Simulation summary

V (Pm-3n), (001) surface, 4.1 Å film | r2SCAN | γ_surf 2.93 J/m2; vs observed: V (bcc, Im-3m): mean surface energy 2.5 J/m²
CuNi3 (11-20) surface (R-3m), 4.9 Å thin film | PET-OMat-S (machine-learned potential) | γ_surf 2.30 J/m2
Ga3BNAs3 (010) surface (Cm), 5.5 Å thin film | HSE06 (remark: doubtful: it includes the strain energy of another functional's geometry) | γ_surf 0.41 J/m2
Al2Ti6O (0001) surface (P-3m1), 4.6 Å thin film | PBEsol | γ_surf 2.34 J/m2
TeSe (P212121), (010) surface, 6.6 Å film | PBEsol+D3(BJ) (remark: doubtful: it includes the strain energy of another functional's geometry) | γ_surf 0.54 J/m2
Cu9Ag (010) surface (C2/m), 3.6 Å thin film | PET-MAD-S 1.6 (machine-learned potential) | γ_surf 1.65 J/m2
AlGeO3 (P-31m), (10-10) surface, 4.2 Å film | vdW-DF (remark: doubtful: it includes the strain energy of another functional's geometry) | γ_surf 1.40 J/m2
W3Si4 (I4/mmm), (100) surface, 7.9 Å film | PBEsol | γ_surf 3.16 J/m2
CoAuS2 (010) surface (P2/c), 13.2 Å thin film | MACE-MPA-0 (machine-learned potential) | γ_surf 0.52 J/m2
Cr (Pm-3n), (111) surface, 6.8 Å film | r2SCAN | γ_surf 3.89 J/m2; vs observed: Cr (bcc, Im-3m): mean surface energy 2.32 J/m² (best value, extrapolated to 0 K)
CuMgNaF6 (11-20) surface (P312), 5.1 Å thin film | HSE06 (remark: doubtful: the run may have ended in a false, metastable or unconverged electronic or spin state) | γ_surf 0.70 J/m2
In5NP3As (010) surface (Cm), 6.1 Å thin film | r2SCAN | γ_surf 0.73 J/m2
CuRh3Sc4 (110) surface (P4/mmm), 4.5 Å thin film | r2SCAN+SOC (remark: doubtful: it includes the strain energy of another functional's geometry) | γ_surf 1.50 J/m2
SrN6 (010) surface (Fddd), 5.7 Å thin film | HSE06 | γ_surf 0.27 J/m2
Cu4Si (I4/m), (110) surface, 4.0 Å film | LDA | γ_surf 2.59 J/m2
NbZr2Hf2N5 (110) surface (I4mm), 6.7 Å thin film | HSE03 (remark: doubtful: it includes the strain energy of another functional's geometry) | γ_surf 1.52 J/m2
ordered BaCd0.5Zn0.5OS (11-20) surface (P3m1), 4.1 Å thin film | SevenNet-0+D3(BJ) (machine-learned potential) | γ_surf 0.56 J/m2
Mg3Y3PtPd2 (P-62m), (10-10) surface, 19.0 Å film | HSE06 (remark: doubtful: it includes the strain energy of another functional's geometry) | γ_surf 1.17 J/m2
Ni3CoFe2 (10-10) surface (P-3m1), 8.5 Å thin film | HSE06 (remark: doubtful: it includes the strain energy of another functional's geometry) | γ_surf 1.54 J/m2
Sn2In2AuSb (11-20) surface (R-3m), 10.8 Å thin film | HSEsol (remark: doubtful: it includes the strain energy of another functional's geometry) | γ_surf 0.41 J/m2
Au2SbTe (11-20) surface (R-3m), 8.1 Å thin film | r2SCAN | γ_surf 0.53 J/m2
Ni2Co2Fe (11-20) surface (R3m), 3.7 Å thin film | MACE-MPA-0 (machine-learned potential) | γ_surf 2.39 J/m2
ZnHf5 (110) surface (P4/mmm), 4.4 Å thin film | HSE03 (remark: doubtful: it includes the strain energy of another functional's geometry) | γ_surf 1.64 J/m2
NaYTl2Cl6 (R-3), (11-20) surface, 11.3 Å film | r2SCAN+SOC (remark: doubtful: it includes the strain energy of another functional's geometry) | γ_surf 0.29 J/m2